Within r²SCAN+rVV10, BaPbCoGe2 (space group I4mm, tetragonal) (on the lattice of BaPbRhGe2) is found to have a density of electronic states g(E) within roughly 0.2 eV on either side of the Fermi level of 0.566 states/eV per atom.
Within revTPSS, Rh3Ni2 (space group R-3m, rhombohedral) is found to have a density of electronic states g(E) within roughly 0.2 eV on either side of the Fermi level of 1.585 states/eV per atom, a spin polarization near the Fermi level of -21.33 % and a maximum spin magnetic moment on a single atom of 0.664 μB.
RuRhNiAg (space group Cmm2, orthorhombic) was studied in optPBE-vdW, where its density of electronic states g(E) within roughly 0.2 eV on either side of the Fermi level equals 1.435 states/eV per atom and its mean Fermi velocity ⟨vF⟩ equals 2.617 10⁵ m/s.
CrTiCl5 (space group Immm, orthorhombic) was studied in PBEsol, where its density of electronic states g(E) within roughly 0.2 eV on either side of the Fermi level equals 0.498 states/eV per atom, its spin polarization near the Fermi level equals 94.86 % and its maximum spin magnetic moment on a single atom equals 3.612 μB.
Within MS1, A15 Mo3Pt (space group Pm-3n) (+1% biaxial strain in the (001) plane) is found to have a density of electronic states g(E) within roughly 0.2 eV on either side of the Fermi level of 1.034 states/eV per atom, a strain-induced change in total energy of 5.204 meV per atom and an average in-plane stress (tensile positive) of 5.581 GPa.
Within r2SCAN, W3Nb3Pt2 (space group Pmm2, orthorhombic) is found to have a density of electronic states g(E) within roughly 0.2 eV on either side of the Fermi level of 1.116 states/eV per atom, a Voigt–Reuss–Hill shear modulus of 103.3 GPa, a Hill-averaged Young's modulus of 273.9 GPa, a ν_VRH of 0.325, a polycrystalline P-wave velocity of 5.087 km s⁻¹ and a speed of sound (shear waves, polycrystal) of 2.588 km s⁻¹.
U2Nb (space group P6/mmm) was studied in HSE06, where its density of electronic states g(E) within roughly 0.2 eV on either side of the Fermi level equals 0.989 states/eV per atom and its mean Fermi velocity ⟨vF⟩ equals 3.402 10⁵ m/s.
B2 VRu (+2.4% uniaxial strain along [111], other dimensions held) was studied in mBEEF, where its density of electronic states g(E) within roughly 0.2 eV on either side of the Fermi level equals 1.626 states/eV per atom, its mean Fermi velocity ⟨vF⟩ equals 3.164 10⁵ m/s, its strain-induced change in total energy equals 8.618 meV per atom and its uniaxial stress (tension positive) equals 7.973 GPa.